1. α-cristobalite SiO2(101) with 4.9 single silanols per nm², band of the Si-O stretch of OH bonded to Si (mixed with the motion of the slab's own bonds; the lower in wavenumber of 2 such; one mode per cell) at the reacting site after the step O-H* + SiH3(NiPr2) → O-SiH3* + HNiPr2, 1.6 nm² cell: r2SCAN+rVV10 (remark: not checked against measurements; the product may have lower forms) infrared intensity (per cell, field normal to the surface) 38 km/mol